{"formula": "O dangling bond (backed by two Hf) with Cl in place of the O near the interface of amorphous HfO2 on monolayer MoS2", "case": "z = 1.2 Å into amorphous HfO₂, with z = 0 at interface 1", "xc": "HISS", "remark": "one site in one model; shallow levels aren't counted", "stable charge state across the band gap of monolayer MoS₂ [e]": 0.00}